formula & symmetry & method & remark & result \\
\hline
AlAs & - & r²SCAN & signs depend on the cell's orientation & electronic contribution to the Pockels coefficient r$_{41}$ -1.56 pm/V \\
Cs3VO(CO3)(O2)2 & Cm & r²SCAN & signs depend on the cell's orientation & electronic contribution to the Pockels coefficient r$_{51}$ -1.33 pm/V; electronic contribution to the Pockels coefficient r$_{13}$ -1.34 pm/V; electronic contribution to the Pockels coefficient r$_{33}$ -0.16 pm/V; electronic contribution to the Pockels coefficient r$_{31}$ -0.86 pm/V; electronic contribution to the Pockels coefficient r$_{62}$ 0.69 pm/V; electronic contribution to the Pockels coefficient r$_{11}$ -0.70 pm/V \\
In$_{2}$GeTe$_{4}$ & I$\bar{4}$ & r2SCAN and r2SCAN+rVV10 & signs depend on the cell's orientation & electronic contribution to the Pockels coefficient r$_{51}$ -7.05 pm/V; electronic contribution to the Pockels coefficient r$_{41}$ -0.41 pm/V; electronic contribution to the Pockels coefficient r$_{13}$ -7.10 pm/V; electronic contribution to the Pockels coefficient r$_{63}$ -0.41 pm/V \\
BaY$_{6}$Si$_{3}$B$_{6}$O$_{24}$F$_{2}$ & P3m1 & r²SCAN & signs depend on the cell's orientation & electronic contribution to the Pockels coefficient r$_{33}$ -1.48 pm/V; electronic contribution to the Pockels coefficient r$_{51}$ 0.74 pm/V; electronic contribution to the Pockels coefficient r$_{13}$ 0.71 pm/V; electronic contribution to the Pockels coefficient r$_{22}$ -0.15 pm/V \\
SrLa$_{2}$Te$_{4}$ & I$\bar{4}$2d & r2SCAN and r2SCAN+rVV10 & signs depend on the cell's orientation & electronic contribution to the Pockels coefficient r$_{41}$ -0.60 pm/V; electronic contribution to the Pockels coefficient r$_{63}$ -0.59 pm/V \\
Ag2PbGeS4 & Ama2 & r²SCAN & signs depend on the cell's orientation & electronic contribution to the Pockels coefficient r$_{51}$ 1.69 pm/V; electronic contribution to the Pockels coefficient r$_{33}$ 0.48 pm/V; electronic contribution to the Pockels coefficient r$_{13}$ 1.60 pm/V; electronic contribution to the Pockels coefficient r$_{23}$ -1.22 pm/V; electronic contribution to the Pockels coefficient r$_{42}$ -1.22 pm/V \\
CaAgInF$_{6}$ & P4$_{2}$nm & r²SCAN & signs depend on the cell's orientation & electronic contribution to the Pockels coefficient r$_{13}$ 0.58 pm/V; electronic contribution to the Pockels coefficient r$_{51}$ 0.56 pm/V; electronic contribution to the Pockels coefficient r$_{33}$ -0.15 pm/V \\
Ag$_{2}$HgSiSe$_{2}$S$_{2}$ & C2 & r²SCAN & signs depend on the cell's orientation & electronic contribution to the Pockels coefficient r$_{43}$ 3.99 pm/V; electronic contribution to the Pockels coefficient r$_{32}$ 4.07 pm/V; electronic contribution to the Pockels coefficient r$_{22}$ 3.83 pm/V; electronic contribution to the Pockels coefficient r$_{52}$ 1.90 pm/V; electronic contribution to the Pockels coefficient r$_{41}$ 1.65 pm/V; electronic contribution to the Pockels coefficient r$_{63}$ 1.82 pm/V \\
Ba$_{3}$Sr$_{9}$Al$_{4}$O$_{16}$F$_{4}$ & P422 & r²SCAN & signs depend on the cell's orientation & electronic contribution to the Pockels coefficient r$_{41}$ 0.00 pm/V \\
ZnBeTe2 & Pmn21 & r2SCAN and r2SCAN+rVV10 & signs depend on the cell's orientation & electronic contribution to the Pockels coefficient r$_{23}$ -1.86 pm/V; electronic contribution to the Pockels coefficient r$_{42}$ -1.90 pm/V; electronic contribution to the Pockels coefficient r$_{51}$ 1.79 pm/V; electronic contribution to the Pockels coefficient r$_{13}$ 1.80 pm/V; electronic contribution to the Pockels coefficient r$_{33}$ 0.04 pm/V \\
SnGeS$_{2}$ & Pmn2$_{1}$ & r2SCAN and r2SCAN+rVV10 & signs depend on the cell's orientation & electronic contribution to the Pockels coefficient r$_{51}$ -3.15 pm/V; electronic contribution to the Pockels coefficient r$_{33}$ -1.66 pm/V; electronic contribution to the Pockels coefficient r$_{13}$ -2.76 pm/V; electronic contribution to the Pockels coefficient r$_{23}$ -0.29 pm/V; electronic contribution to the Pockels coefficient r$_{42}$ -0.32 pm/V \\
Bi3InS6 & R3m & r2SCAN and r2SCAN+rVV10 & signs depend on the cell's orientation & electronic contribution to the Pockels coefficient r$_{33}$ -0.46 pm/V; electronic contribution to the Pockels coefficient r$_{51}$ -0.34 pm/V; electronic contribution to the Pockels coefficient r$_{22}$ 0.33 pm/V; electronic contribution to the Pockels coefficient r$_{13}$ -0.21 pm/V \\